Computed values

We ran r²SCAN+rVV10 on NbMoTe2I2 (space group Imm2, #44) and found that its net spin moment is 0.00 μ_B/atom.
When lithium gallium hydride (LiGaH4) (space group I4_1/a, #88) is calculated with r²SCAN+rVV10, the net spin moment is 0.00 μ_B/atom.
When Cd3SnP2S2 (space group Pmc21) is calculated with r²SCAN+rVV10, the net spin moment is 0.00 μ_B/atom.
We ran r²SCAN+rVV10 on PdTeSe (space group P3m1, #156) and found that its net spin moment is 0.00 μ_B/atom.
We ran HSE on Mg4Nb2O9 (space group P-3c1) and found that its net spin moment is 0.00 μ_B/atom.
We ran r²SCAN on ZnMoN2 (space group P6_3mc, #186) and found that its net spin moment is 0.00 μ_B/atom.
When Sr2Pt2Cd (space group Immm, #71) is calculated with r²SCAN, the net spin moment is 0.00 μ_B/atom.
We ran GGA-PBEsol on Sc2TiIrPt2 (space group P4mm, #99) and found that its net spin moment is 0.00 μ_B/atom.
When Nb7Ru (space group Im-3m, #229) is calculated with GGA-PBE, the net spin moment is 0.00 μ_B/atom.
We ran r²SCAN on KTaSiO5 (space group Pna2_1, #33) and found that its net spin moment is 0.00 μ_B/atom.
We ran r²SCAN+rVV10 on LaCuSi (space group P-6m2) and found that its net spin moment is 0.00 μ_B/atom.
When Pr3Ta2N6 (space group I4/mmm, #139) is calculated with r²SCAN (remark: 4f moments left out), the net spin moment is 0.00 μ_B/atom.